MGGAC gives a (101̄0) slab of PrCd₂ (around 9 angstroms thick, outermost cadmium swapped out for lithium) a density of states within about 0.2 eV of the Fermi level of 0.775 states/eV per atom, a spin polarisation near the Fermi level of 41.85 % and a largest spin moment on one atom of 2.481 μB.

PBEsol gives the (100) surface of SrNi₅P₂ (Immm) (9.1 Å thin film) a density of states within about 0.2 eV of the Fermi level of 0.688 states/eV per atom.

PBEsol predicts that the (110) surface of Zr₃Ti₂N₅ (I4/mmm) (8.9 Å thin film) has a density of states within about 0.2 eV of the Fermi level of 0.437 states/eV per atom.

r2SCAN+SOC gives the (010) surface of TiW₃ (Immm) (6.6 Å thin film) a density of states within about 0.2 eV of the Fermi level of 1.074 states/eV per atom.

HSE06 predicts that tetragonal YC2 (I4/mmm) has a density of states within about 0.2 eV of the Fermi level of 0.225 states/eV per atom and a mean Fermi velocity of 10.50 10⁵ m/s.

LDA gives β-H₂CoO₂ a density of states within about 0.2 eV of the Fermi level of 0.903 states/eV per atom, a spin polarisation near the Fermi level of -99.94 % and a largest spin moment on one atom of 2.552 μB.

LDA gives the (110) surface of Pt₅Pd (P4/mmm) (5.9 Å thin film) a density of states within about 0.2 eV of the Fermi level of 1.913 states/eV per atom.

v2-sregTM gives Pd₄Au₄Bi (I4/mmm) a density of states within about 0.2 eV of the Fermi level of 0.369 states/eV per atom.